Simulation summary

LaCuGa2Si [Imm2, No. 44] by r2SCAN meta-GGA => absolute value of the nuclear quadrupole coupling constant of copper 14.9 MHz, maximum copper nuclear quadrupole resonance (NQR) frequency 7.47 MHz, Si-site V_zz -2.66 ×10²¹ V/m², EFG asymmetry parameter η at the Si site 0.06
ScZr2Te4 [C2/m, No. 12] by r2SCAN+rVV10 => absolute value of the nuclear quadrupole coupling constant of zirconium 18.5 MHz, maximum zirconium nuclear quadrupole resonance (NQR) frequency 5.49 MHz
K5BaZrAs4 [Cc] by r2SCAN+rVV10 => absolute value of the nuclear quadrupole coupling constant of zirconium 7.93 MHz, maximum zirconium nuclear quadrupole resonance (NQR) frequency 2.19 MHz
MnZn6Ga2 [C2/m, No. 12] by r2SCAN meta-GGA => absolute value of the nuclear quadrupole coupling constant of gallium 16.4 MHz, maximum gallium nuclear quadrupole resonance (NQR) frequency 8.23 MHz
KBa2PaO5 [Immm, No. 71] by r2SCAN meta-GGA => absolute value of the nuclear quadrupole coupling constant of barium 63.0 MHz, maximum barium nuclear quadrupole resonance (NQR) frequency 33.8 MHz, Pa-site V_zz -25.6 ×10²¹ V/m², EFG asymmetry parameter η at the Pa site 0.88
Ta2NbPt8 [C2/m] by r2SCAN meta-GGA => absolute value of the nuclear quadrupole coupling constant of niobium 18.0 MHz, maximum niobium nuclear quadrupole resonance (NQR) frequency 3.00 MHz
Sc2Mg2Fe [I4/mmm, No. 139] by r2SCAN meta-GGA => absolute value of the nuclear quadrupole coupling constant of magnesium 1.38 MHz, maximum magnesium nuclear quadrupole resonance (NQR) frequency 0.414 MHz, Fe-site V_zz 1.21 ×10²¹ V/m², EFG asymmetry parameter η at the Fe site 0.00
BaPdPtAl5 [Imm2] by r2SCAN meta-GGA => absolute value of the nuclear quadrupole coupling constant of palladium 16.4 MHz, maximum palladium nuclear quadrupole resonance (NQR) frequency 4.70 MHz
Hf6O [R-3, No. 148] by r2SCAN meta-GGA => absolute value of the nuclear quadrupole coupling constant of oxygen 0.070 MHz, maximum oxygen nuclear quadrupole resonance (NQR) frequency 0.021 MHz
Sc2Pd3Zn2 [C2/m, No. 12] by r2SCAN meta-GGA => absolute value of the nuclear quadrupole coupling constant of zinc 14.4 MHz, maximum zinc nuclear quadrupole resonance (NQR) frequency 3.93 MHz
Ti3In [Pm-3n, No. 223] by r2SCAN meta-GGA => absolute value of the nuclear quadrupole coupling constant of indium 4.64 MHz, maximum indium nuclear quadrupole resonance (NQR) frequency 0.741 MHz
RuOF2 [Pca21, No. 29] by r2SCAN+rVV10 => absolute value of the nuclear quadrupole coupling constant of oxygen 4.11 MHz, maximum oxygen nuclear quadrupole resonance (NQR) frequency 1.19 MHz
La2Cu3Zn6 [P-62m, No. 189] by r2SCAN meta-GGA => absolute value of the nuclear quadrupole coupling constant of copper 26.0 MHz, maximum copper nuclear quadrupole resonance (NQR) frequency 13.0 MHz
VPdGa2 [P4/mmm, No. 123] by r2SCAN meta-GGA => absolute value of the nuclear quadrupole coupling constant of palladium 111 MHz, maximum palladium nuclear quadrupole resonance (NQR) frequency 33.2 MHz, Ga-site V_zz -5.04 ×10²¹ V/m², EFG asymmetry parameter η at the Ga site 0.00, absolute value of the nuclear quadrupole coupling constant of gallium 20.8 MHz, maximum gallium nuclear quadrupole resonance (NQR) frequency 10.4 MHz
CdC5ONH5Cl2 [C2/c] by r2SCAN+rVV10 => absolute value of the nuclear quadrupole coupling constant of chlorine 12.6 MHz, maximum chlorine nuclear quadrupole resonance (NQR) frequency 6.33 MHz
MgZnGa2 [P4/mmm] by r2SCAN meta-GGA => absolute value of the nuclear quadrupole coupling constant of gallium 9.83 MHz, maximum gallium nuclear quadrupole resonance (NQR) frequency 4.95 MHz
CaNb2F12 [C2, No. 5] by r2SCAN+rVV10 => absolute value of the nuclear quadrupole coupling constant of niobium 22.7 MHz, maximum niobium nuclear quadrupole resonance (NQR) frequency 3.77 MHz
Rb4KNp3O12 [I4/mmm] by r2SCAN+U => absolute value of the nuclear quadrupole coupling constant of potassium 0.221 MHz, maximum potassium nuclear quadrupole resonance (NQR) frequency 0.111 MHz
HfZrCo4B4 [P4/mmm, No. 123] by r2SCAN meta-GGA => absolute value of the nuclear quadrupole coupling constant of zirconium 30.1 MHz, maximum zirconium nuclear quadrupole resonance (NQR) frequency 9.03 MHz, Co-site V_zz 0.93 ×10²¹ V/m², EFG asymmetry parameter η at the Co site 0.07, absolute value of the nuclear quadrupole coupling constant of cobalt 9.46 MHz, maximum cobalt nuclear quadrupole resonance (NQR) frequency 2.03 MHz
GdCoC2 [Amm2, No. 38] by r2SCAN meta-GGA => absolute value of the nuclear quadrupole coupling constant of cobalt 93.0 MHz, maximum cobalt nuclear quadrupole resonance (NQR) frequency 19.8 MHz, C-site V_zz -2.86 ×10²¹ V/m², EFG asymmetry parameter η at the C site 0.96
Rb2KPbF8 [P2/m, No. 10] by r2SCAN meta-GGA => absolute value of the nuclear quadrupole coupling constant of potassium 4.49 MHz, maximum potassium nuclear quadrupole resonance (NQR) frequency 2.56 MHz, Pb-site V_zz 18.2 ×10²¹ V/m², EFG asymmetry parameter η at the Pb site 0.23
BaSrZnGa [R3m, No. 160] by r2SCAN+rVV10 => absolute value of the nuclear quadrupole coupling constant of strontium 13.4 MHz, maximum strontium nuclear quadrupole resonance (NQR) frequency 2.23 MHz, Zn-site V_zz 8.40 ×10²¹ V/m², EFG asymmetry parameter η at the Zn site 0.00, absolute value of the nuclear quadrupole coupling constant of zinc 24.8 MHz, maximum zinc nuclear quadrupole resonance (NQR) frequency 7.44 MHz
LaAcCuS4 [P21/m] by r2SCAN meta-GGA => absolute value of the nuclear quadrupole coupling constant of copper 24.9 MHz, maximum copper nuclear quadrupole resonance (NQR) frequency 14.2 MHz, Ac-site V_zz 9.13 ×10²¹ V/m², EFG asymmetry parameter η at the Ac site 0.49
CsRbNaSb [P-3m1] by r2SCAN+rVV10 => absolute value of the nuclear quadrupole coupling constant of rubidium 4.45 MHz, maximum rubidium nuclear quadrupole resonance (NQR) frequency 2.23 MHz, Na-site V_zz 1.73 ×10²¹ V/m², EFG asymmetry parameter η at the Na site 0.00, absolute value of the nuclear quadrupole coupling constant of sodium 4.36 MHz, maximum sodium nuclear quadrupole resonance (NQR) frequency 2.18 MHz